Computed values

PET-OMat-S (machine-learned potential) gives RuIr (P-6m2) an energy of formation of -0.03 eV/atom.